DFT results

| Compound | Symmetry | Case | Theory | r²SCAN bandgap before the G₀W₀ correction [eV] |
|---|---|---|---|---|
| RbSrSi<sub>2</sub>NH<sub>6</sub>F<sub>22</sub> | No. 1 | - | derived from DFT (r2SCAN) | 4.65 |
| V<sub>3</sub>(BO<sub>3</sub>)<sub>2</sub> | No. 58 | start: r²SCAN | DFT (r2SCAN) | 2.01 |